Calculated properties

Within DFT-PBE, rock-salt SnAs (space group Fm-3m, #225) is found to have a unit-cell parameter a of 5.807 angstrom, a calculated density of 6.567 g/cm3, an avg. NN distance r_NN of 2.904 angstrom and a mean bond length at the As site for 6-fold coordination of 2.904 angstrom. Measurements on it find a = 5.7 Å (rock salt).
CuAl (space group R-3m, #166) was studied in DFT (LDA), where its average DOS within approximately ±0.4 eV of the Fermi level equals 0.310 states/eV per atom.
an Al4CuRu(11-20) slab (space group R-3m, #166) (t_film = 8.1 Å) was studied in DFT-PBE (remark: doubtful: it includes the strain energy of another functional's geometry), where its surface energy γ equals 1.5 J m-2.
Within GFN1-xTB (tight binding), BN (space group Cmc2_1, #36) (ε_biaxial = +1%, strain plane (11-20)) is found to have a calculated max. energy gap near E_F of 9.316 eV and a calculated occupied-unoccupied gap of 9.316 eV. When unstrained BN (phase not stated) is measured, the band gap is 6.4 eV (300 K, indirect).
NiPtCoMn (space group Imma, #74) was studied in DFT-r2SCAN, where its net magnetization equals 1.6 Bohr magnetons per atom.
Within vdW-DF-C09, an AlFeF5(100) slab (space group Immm, #71) (t_film = 5.4 Å) (remark: doubtful: it includes the strain energy of another functional's geometry) is found to have a surface energy γ of 1.0 J m-2.
Within MACE-MPA-0+D3(BJ) (machine-learned potential), Ga2AsN (space group Cm, #8) is found to have a mixing energy relative to GaN and GaAs in the P63mc structure of 242.2 meV atom⁻¹.
The (100) surface of Pd2GaSb (space group Pmn21) (7.5 Å film) was studied in DFT-PBEsol, where its avg. NN distance r_NN equals 2.516 angstrom, its vertical distance between the film's topmost and bottommost nuclei equals 6.062 angstrom and its minimum distance between any two atoms equals 2.459 angstrom.
Within HSE06@PBE, the point defect N_O (site 1 of 2) in ordered Sn0.5Si0.5O2 (space group C222_1, #20) (1/16 substitution) is found to have a calculated occupied-unoccupied gap of 3.121 eV, a M_tot per cell of 1 μB and a largest atomic spin magnetic moment of 0.299 μB.
Within DFT-r2SCAN, the point defect V_Zn^{0} (site 1 of 2) in ordered Mg0.25Zn0.75F2 (space group Immm, #71) (36-site supercell, all Δμ = 0 relative to the elemental phases) is found to have a ΔE_f of 9.0 eV.
Within DFT (LDA), In2SnGeO6 (space group R3, #146) is found to have a calculated band-gap energy of 1.4 eV.
NiRuGe2 (space group P2_1, #4) was studied in DFT-PBEsol, where its V/N equals 13 Å³ per atom.